Calculations on cubic Pd4SrSb12 (space group Im-3) with r2SCAN+rVV10 yield a volume of 25.5 Å³ per atom.
Calculations on orthorhombic Tl2AsF5 (space group Cmcm) with r2SCAN+SOC yield a valence spin splitting of 0.00 meV, a valence spin splitting coefficient α of 0.00 eV Å, a conduction spin splitting of 0.00 meV and a conduction spin splitting coefficient α of 0.00 eV Å.